gas-phase reaction Rh(OAc)3 + H2 → RhH(OAc)2 + AcOH | transition-state theory on ωB97M-V//PBE0-D3(BJ) (remark: not checked against measurements; oxidative addition wasn't searched) | log10 of the pseudo-first-order rate coefficient (s⁻¹) at 200 °C under 100 Pa of the co-reactant: -2.5 | log10 of the pseudo-first-order rate coefficient (s⁻¹) at 300 °C under 100 Pa of the co-reactant: -1.1 | log10 of the pseudo-first-order rate coefficient (s⁻¹) at 400 °C under 100 Pa of the co-reactant: -0.1
gas-phase reaction Cr(Me-amd)3 + H2O → Cr(OH)(Me-amd)2 + HMe-amd, Me-amd: N,N'-dimethylacetamidinato | transition-state theory on PBE0-D3(BJ) (remark: not checked against measurements; the saddle lies below the separated products; a lower saddle may have been missed; the barrier from the reactants' complex may be much higher) | log10 of the pseudo-first-order rate coefficient (s⁻¹) at 200 °C under 100 Pa of the co-reactant: -1.3 | log10 of the pseudo-first-order rate coefficient (s⁻¹) at 300 °C under 100 Pa of the co-reactant: -0.7 | log10 of the pseudo-first-order rate coefficient (s⁻¹) at 400 °C under 100 Pa of the co-reactant: -0.3
gas-phase reaction Sr(Me-amd)2 + H2O → Sr(OH)(Me-amd) + HMe-amd, Me-amd: N,N'-dimethylacetamidinato | transition-state theory on r2SCAN-D4//PBE0-D3(BJ) (remark: not checked against measurements; the saddle lies below the separated products; the reactants first form a complex; the barrier from the reactants' complex may be much higher; at the collision or kT/h limit) | log10 of the pseudo-first-order rate coefficient (s⁻¹) at 400 °C under 100 Pa of the co-reactant: 6.9
gas-phase reaction AlMeCl2 + HF → AlMeFCl + HCl | transition-state theory on ωB97M(2)//PBE0-D3(BJ) (remark: not checked against measurements; the saddle lies below the separated products; the reactants first form a complex; the barrier from the reactants' complex may be much higher) | log10 of the pseudo-first-order rate coefficient (s⁻¹) at 200 °C under 100 Pa of the co-reactant: 6.0 | log10 of the pseudo-first-order rate coefficient (s⁻¹) at 300 °C under 100 Pa of the co-reactant: 5.4 | log10 of the pseudo-first-order rate coefficient (s⁻¹) at 400 °C under 100 Pa of the co-reactant: 5.0